Calculated properties

When the Ti3Mg/Al2O3 interface is calculated with DFT (r2SCAN) (remark: a learned potential made the glass), the separated-electrode WF is 3.373 eV and the unrelaxed work of adhesion is 2.916 J/m2.
We ran DFT (r2SCAN) on the largely disordered RuZr/HfO2 interface, interfacial oxygen 4.5 nm⁻² (remark: a learned potential made the glass) and found that its separated-electrode WF is 4.000 eV.
When largely disordered Ti3Ni on amorphous HfO2 is calculated with DFT (r2SCAN) (remark: a learned potential made the glass), the separated-electrode WF is 3.590 eV and the unrelaxed work of adhesion is 4.351 J/m2.
When the crystalline Ir/ZrO2 interface, interfacial oxygen 2 nm⁻² is calculated with DFT (r2SCAN) (remark: a learned potential made the glass), the separated-electrode WF is 6.093 eV and the unrelaxed work of adhesion is 2.099 J/m2.
When the largely disordered CaRu/ZrO2 interface, interfacial oxygen 4.5 nm⁻² is calculated with DFT (r2SCAN) (remark: a learned potential made the glass), the separated-electrode WF is 3.108 eV.
We ran DFT (r2SCAN) on crystalline TaAlC2 on amorphous HfO2 with 4.5 O/nm² between them (remark: a learned potential made the glass) and found that its separated-electrode WF is 5.279 eV.
We ran DFT (r2SCAN) on crystalline CrW on amorphous ZrO2 (remark: a learned potential made the glass) and found that its separated-electrode WF is 4.850 eV and its unrelaxed work of adhesion is 2.934 J/m2.
We ran DFT (r2SCAN) on the crystalline Ti3MoC4/HfO2 interface, interfacial oxygen 2 nm⁻² (remark: a learned potential made the glass) and found that its separated-electrode WF is 5.335 eV and its unrelaxed work of adhesion is 3.228 J/m2.
We ran DFT (r2SCAN) on the crystalline Cu3Ta/HfSiO4 interface (remark: a learned potential made the glass) and found that its separated-electrode WF is 4.307 eV and its unrelaxed work of adhesion is 1.766 J/m2.
When crystalline W3TaC4 on amorphous Al2O3 with 4.5 O/nm² between them is calculated with DFT (r2SCAN) (remark: a learned potential made the glass), the separated-electrode WF is 5.205 eV.
We ran DFT (r2SCAN) on crystalline WC on amorphous Al2O3 with 2 O/nm² between them (remark: a learned potential made the glass) and found that its separated-electrode WF is 5.187 eV and its unrelaxed work of adhesion is 1.950 J/m2.
When the Fe3Si/ZrO2 interface is calculated with DFT (r2SCAN) (remark: a learned potential made the glass), the separated-electrode WF is 4.219 eV and the unrelaxed work of adhesion is 1.807 J/m2.